Calculations on Cu4 Ga1 Zn4 (I4/mmm, tetragonal) with DFT-r2SCAN (remark: metallic, and in good metals electrons carry most of the heat) yield a bulk over shear modulus of 2.83, a longitudinal sound speed of 4.68 km/s, a transverse sound speed of 2.29 km/s, a mean sound speed of 2.57 km/s, a Debye temperature of 328 K and a minimum lattice thermal conductivity of 0.94 W/(m K).
With DFT-r2SCAN, we obtain for Am1 O1 Sb1 Zn1 (P4/nmm, tetragonal) a reflectance (450 nm) of 33 %, a reflectance (550 nm) of 33 %, a reflectance (633 nm) of 30 % and a reflectance (650 nm) of 29 %.
With DFT-r2SCAN, we obtain for Cr1 Rh2 Sb1 (I4/mmm, tetragonal) a permittivity at 633 nm (ε1) of 0.41 and a permittivity at 633 nm (ε2) of 32.
Calculations on At1 Gd1 Po1 (Pmmn, orthorhombic) with r²SCAN+rVV10 yield a field gradient Vzz (At) of -31.4 ×10²¹ V/m² and a field gradient's asymmetry (At) of 0.02.
With DFT-r2SCAN, we obtain for Hf1 S8 Ti4 (R-3m, rhombohedral) a states at the Fermi level of 0.49 per eV per atom.
With DFT-r2SCAN, we obtain for Al2 Au8 Mn1 (P-1, triclinic) a magnetisation of 0.28 T and a spin polarisation at Fermi level of -6 %.
Calculations on Ni5SiS2 (I4/mmm) with r²SCAN+rVV10 (remark: metallic, and in good metals electrons carry most of the heat) yield a bulk over shear modulus of 1.42, a longitudinal sound speed of 4.68 km/s, a transverse sound speed of 2.82 km/s, a mean sound speed of 3.12 km/s, a Debye temperature of 395 K and a minimum lattice thermal conductivity of 1.0 W/(m K).
Calculations on Cs4CuAgAs2 (C2/m) with r²SCAN+rVV10 yield an electrons per atom (filled shells, As 4s) of 1.8, a band centre from the valence band top (filled shells, As 4s) of -9.73 eV, an electrons per atom (filled shells, As 4p) of 4.6 and a band centre from the valence band top (filled shells, As 4p) of -1.35 eV.
With DFT-r2SCAN, we obtain for La2PtSn2 (C2/m) a mean Bader charge (La) of 1.45 e, a mean Bader charge (Pt) of -1.57 e and a mean Bader charge (Sn) of -0.66 e.
With DFT-r2SCAN, we obtain for Ir1 Nb12 Rh3 (Pmmm, orthorhombic) a permittivity at 633 nm (ε1) of -5.4 and a permittivity at 633 nm (ε2) of 37.
With DFT-r2SCAN, we obtain for Co4 Sc1 Sn6 (I-42m, tetragonal) (remark: metallic, and in good metals electrons carry most of the heat) a bulk over shear modulus of 2.02, a longitudinal sound speed of 4.83 km/s, a transverse sound speed of 2.64 km/s, a mean sound speed of 2.94 km/s, a Debye temperature of 332 K and a minimum lattice thermal conductivity of 0.81 W/(m K).
With DFT-r2SCAN, we obtain for TiSn (Pnma) a mean interband ε2 from 800 to 2500 nm of 36.
With DFT-r2SCAN, we obtain for Al2 Pd8 Te1 (C2/m, monoclinic) a states at the Fermi level per eV per atom of its element (Pd 4d) of 0.31, a states at the Fermi level per eV per atom of its element (Al 3p) of 0.38, a states at the Fermi level per eV per atom of its element (Te 5s) of 0.085 and a states at the Fermi level per eV per atom of its element (Te 5p) of 0.56.
Calculations on Cl6 In1 Li1 Pb1 (P-31c, trigonal) with r²SCAN+rVV10 yield a mean Bader charge (Li) of 0.91 e, a mean Bader charge (Pb) of 1.38 e, a mean Bader charge (In) of 1.76 e and a mean Bader charge (Cl) of -0.68 e.
With r²SCAN shifted to the HSE06 gap, we obtain for Np2 O9 Pb1 Rb3 (P-3m1, trigonal) a refractive index at 589 nm (across c) of 3.68 and a refractive index at 589 nm (along c) of 3.74.
Calculations on Au1 Ca1 Sn1 Y1 (F-43m, cubic) with DFT-r2SCAN yield a volume of 25 Å³/atom.
Calculations on Sr2AuGe3 (Fmmm) with DFT-r2SCAN yield a nearest neighbours (Ge–Ge) of 2.47 Å, a nearest neighbours (Au–Ge) of 2.51 Å, a nearest neighbours (Sr–Ge) of 3.38 Å and a nearest neighbours (Sr–Au) of 3.41 Å.
Calculations on Pa1 Pu2 Se6 Tl3 (C2/m, monoclinic) with DFT-HSE06 yield a theoretical band gap of 0.8 eV.
Calculations on Ba1 Cu1 Pr1 Te3 (Cmcm, orthorhombic) with r²SCAN+rVV10 yield an electrons per atom (filled shells, Ba 5p) of 6.0, a band centre from the valence band top (filled shells, Ba 5p) of -13.57 eV, an electrons per atom (filled shells, Pr 5d) of 2.0, an electrons per atom (filled shells, Cu 3d) of 9.8, a band centre from the valence band top (filled shells, Cu 3d) of -2.02 eV and an electrons per atom (filled shells, Te 5s) of 1.8.
With r²SCAN+U, we obtain for Ca1 Ni2 O18 P4 V2 (Pmc2_1, orthorhombic) an electron effective mass of 33.00 m_e.
With DFT-r2SCAN, we obtain for Ir2 Mg2 Sn1 (Immm, orthorhombic) a states at Fermi level with spin-orbit coupling of 0.45 per eV per atom.
Calculations on Ag6 Ge1 O8 S1 (I4_1/amd, tetragonal) with DFT-r2SCAN yield a shear modulus of 21.3 GPa, a Young's modulus of 58.6 GPa, a Poisson ratio of 0.38, a density of 6.55 g/cm³, a hydrostatic bulk modulus of 79.9 GPa and a universal anisotropy index of 0.33.
Calculations on Y8ZnP3Te4 (R-3m) with r²SCAN+rVV10 yield a volume of 26 Å³/atom.
With DFT-r2SCAN, we obtain for Ba3 La1 O4 (C2/m, monoclinic) a colour CIELAB (L*) of 17, a colour CIELAB (a*) of 0.00, a colour CIELAB (b*) of -18 and a colour CIELAB (C*) of 18.
Calculations on Ir2 O12 Ru1 Sr6 (C2/m, monoclinic) with DFT-HSE06 yield a theoretical gap of one spin of 1.26 eV.
With DFT-r2SCAN, we obtain for V2NiPd3 (Pmm2) a volume of 14 Å³/atom.
Calculations on Co1 Ni1 Pt4 (P4/mmm, tetragonal) with DFT-r2SCAN yield an elastic constant (C11) of 432 GPa, an elastic constant (C12) of 128 GPa, an elastic constant (C13) of 188 GPa, an elastic constant (C33) of 312 GPa, an elastic constant (C44) of 110 GPa and an elastic constant (C66) of 67.5 GPa.
Calculations on Al4 Sc3 (Immm, orthorhombic) with DFT-r2SCAN yield a resistivity times mean free path along worst axis of 33.2 ×10⁻¹⁶ Ω m² and a spin polarisation of current of 23 %.
Calculations on moganite-type AlPO4 with r²SCAN + SOC yield a r2SCAN gap with the coupling of 6.53 eV. Experimentally, AlPO4 (phase not stated) has an optical gap of 8.1 eV.
Calculations on Al1 Fe5 (P4/mmm, tetragonal) with DFT-r2SCAN yield a nearest neighbours (Fe–Fe) of 2.46 Å and a nearest neighbours (Fe–Al) of 2.53 Å.
With DFT-r2SCAN, we obtain for Mo3NiPtN (P213) a formation energy of -0.4 eV/atom.
With r²SCAN+U+rVV10, we obtain for Br3 Cr1 Hg1 (R-3, rhombohedral) an electrons per atom (filled shells, Hg 5d) of 10, a band centre from the valence band top (filled shells, Hg 5d) of -5.08 eV, an electrons per atom (filled shells, Cr 3d) of 4.6, a band centre from the valence band top (filled shells, Cr 3d) of -3.84 eV, an electrons per atom (filled shells, Br 4p) of 5.3 and a band centre from the valence band top (filled shells, Br 4p) of -3.75 eV.